* In-Zn-O in the amorphous phase (In:Zn at. ratio 1:2), H atom (neighbours Zn at 1.62 Å (which has 3 O), In at 2.04 Å (4 O); nearest O at 2.53 and 2.62 Å) at an O vacancy holding two H (charge 0; as two H on metals; the missing O was bonded to 1 In and 3 Zn; nearest metals Zn at 1.8 Å, In at 1.8 Å, Zn at 2.2 Å, Zn at 2.7 Å and In at 3.2 Å): HSE06 on r2SCAN geometries (remark: such values missed their lab check, which had only other elements; a learned potential made the glass) electric quadrupole coupling constant C_Q of the ²H nucleus 0.049 MHz, EFG asymmetry parameter η 0.64
* clean (0001) surface of β-Si3N4, C atom (in C3H8N; bonded to 3 H and N) of the adsorbed product of the step Hf(NEtMe)4 → Hf(NEtMe)3* + NEtMe*, adsorbed at a surface density of 0.67 × 10¹⁴ per cm²: PBEsol ΔSCF on r2SCAN+rVV10 geometries (remark: not checked against measurements; the surface is metastable, as it has a lower form; the product may have lower forms) core-level C 1s binding-energy shift relative to C bonded to 3 H and N in gaseous Hf(NEtMe)4, a mean over 4 such atoms -0.35 eV
* In-Ga-O in the amorphous phase (In:Ga at. ratio 1:2), O atom (bonded to 3 Ga at 1.85 to 1.94 Å), quenched sample no. 6, free of defects: HSE06 on r2SCAN geometries (remark: such values missed their lab check; a learned potential made the glass) ¹⁷O quadrupole coupling C_Q (eQV_zz/h) 4.48 MHz
* baddeleyite-type HfO2, Lu substituting for Hf adjacent to Lu substituting for Hf (LuHf–LuHf), charge -1, spin 1/2, about C1 symmetry, nucleus: O with 2 Hf at 2.00 to 2.12 Å and 1 Lu at 2.15 Å, 2.85 Å from the atom with the most spin: r2SCAN on HSE06 geometries (remark: this charge is never the stable one; in a test radical the isotropic part was over 25% off the all-electron value) isotropic hyperfine interaction with the oxygen-17 nucleus -11.2 MHz, anisotropic ¹⁷O hyperfine coupling constant b (A∥ = a + 2b) -8.59 MHz